{"formula": "clean Pt(111) surface", "case": "one impact of a neutral 14.3 eV Xe atom, incidence angle 45° from the surface normal, impact parameters 1.84 and 1.91 Å to two top-layer Pt atoms, slab at 0 K, depth measured from the topmost host atom, positive inward", "xc": "r2SCAN molecular dynamics", "remark": "one trajectory, not a mean", "depth coordinate of the projectile at time 251.2 fs [angstrom]": -4.39}